tetragonal TiGeO4 [P-421m, No. 113] by DFT-PBEsol → lowest zone-center optical phonon frequency (negative if imaginary) 49.59 1/cm, isotropic average of the lattice thermal conductivity tensor at 300 K 6.356 W/mK, basal-plane (⊥ c) lattice thermal conductivity at T = 300 K 6.941 W/mK, κ_L,c(300 K) 5.184 W/mK, direction-averaged lattice contribution to the thermal conductivity at 300 K with every element isotopically pure 6.389 W/mK
hexagonal SrO [P63/mmc, No. 194], initial structure: wurtzite by DFT-PBEsol → bulk modulus 76 GPa; vs lab value: SrO (rock salt, Fm-3m): bulk modulus = 86.16 GPa (single crystal, 298 K, isothermal, ultrasonic pulse)
NbNiGe [F-43m], on the lattice of NbNiSn by DFT (LDA) → computed energy gap 0.00 eV
tetragonal AuCoBa2N [P4/mmm, No. 123], under 4.5 GPa pressure by r2SCAN+rVV10 → average volume per atom 21.6 Å3/atom